When Rb2Sn2O3 (Cmcm) is calculated with HSE06, the computed electronic band gap is 2.26 eV.

When a (001) slab of PbFCl-type PbIF is calculated with r2SCAN+rVV10, the IP is 6.69 eV.